DFT results

formula, symmetry, method, remark, alloy formation enthalpy from the P6/mmm parent compounds BaGa₂ and BaGe₂ [meV per atom]
BaGaGe, P-6m2, WC, doubtful: the cell and its end members may not have kept one structure, -69.33